Formula, System, Theory, Remark, Core-level In 3d binding-energy shift (relative to its element's mean in the defect-free film) [eV]
amorphous InGaZnO4 of low density (5.24 g/cm³), "In atom (neighbours O at 2.03, 2.09, 2.16, 2.20 and 2.29 Å; nearest metal Ga at 2.95 Å), defect-free, quenched sample 7", HSE06 ΔSCF on r2SCAN geometries, not checked against measurements; a learned potential made the glass, 0.04